First-principles data

| Crystal | Space group | Functional | Result |
|---|---|---|---|
| Ce2MgNi2 | P4/mbm, No. 127 | r2SCAN+rVV10 | modulus of rigidity 28 GPa; E 75 GPa |
| Fe4Zn | I4/m, No. 87 | DFT-r2SCAN | cell volume per atom 12.1 Å3/atom |